{"compound": "PtS₂", "space_group": "P3̄m1", "method": "PBE+D3(BJ)", "unit-cell parameter a [Å]": 3.579, "unit-cell edge length c [Å]": 4.675, "ρ_calc [g/cm3]": 8.301, "average nearest-neighbor distance [Å]": 2.392, "average spacing between adjacent layers [Å]": 4.675, "measured": "a = 3.543, c = 5.039 Å (Cd(OH)2 type, 293 K, X-ray powder diffraction), density 7.66 g/cm³ (298 K)"}
{"compound": "CdCuF₄", "space_group": "I4/mcm", "system": "Cr_Cu, sublattice concentration 1/4", "method": "PBE", "unit-cell parameter a [Å]": 5.440, "unit-cell edge length c [Å]": 10.50, "mean dopant–neighbour distance over the 4 closest atoms [Å]": 1.935, "volume change per atom [%]": 0.472}
{"compound": "La3Mg", "space_group": "Pm-3m", "method": "PBEsol", "unit-cell parameter a [Å]": 5.031, "ρ_calc [g/cm3]": 5.750, "average nearest-neighbor distance [Å]": 3.558, "shortest interatomic distance [Å]": 3.558}
{"compound": "In₃AlP₂As₂", "space_group": "Pmm2", "system": "Hg_In (site 1 of 2), 8.33% Hg substitution", "method": "r²SCAN", "unit-cell parameter a [Å]": 4.148, "lattice constant b [Å]": 8.341, "unit-cell edge length c [Å]": 5.902, "mean dopant–neighbour distance over the 4 closest atoms [Å]": 2.589, "volume change per atom [%]": -0.139}
{"compound": "kyanite (Al₂SiO₅)", "space_group": "P1̄", "system": "Ge_Si (site 2 of 2), sublattice concentration 1/4", "method": "r²SCAN", "unit-cell parameter a [Å]": 5.587, "lattice constant b [Å]": 7.160, "unit-cell edge length c [Å]": 7.891, "mean dopant–neighbour distance over the 4 closest atoms [Å]": 1.746, "volume change per atom [%]": 1.382}
{"compound": "CdMg₄SeTe₄", "space_group": "R3̄m", "system": "Sb_Mg (next to 6 Te), 25% Sb substitution", "method": "r²SCAN", "unit-cell parameter a [Å]": 4.190, "unit-cell edge length c [Å]": 52.67, "mean dopant–neighbour distance over the 6 closest atoms [Å]": 3.107, "volume change per atom [%]": 4.537}
{"compound": "CuAlAsI", "space_group": "R3m", "method": "PBE+D3(BJ)", "unit-cell parameter a [Å]": 3.847, "unit-cell edge length c [Å]": 21.13, "ρ_calc [g/cm3]": 5.380, "average nearest-neighbor distance [Å]": 2.507, "average spacing between adjacent layers [Å]": 7.042}
{"compound": "Cd₈Zn₈SbSe₁₁Te₄", "space_group": "Fmm2", "method": "PBE", "unit-cell parameter a [Å]": 17.05, "lattice constant b [Å]": 17.16, "unit-cell edge length c [Å]": 12.39}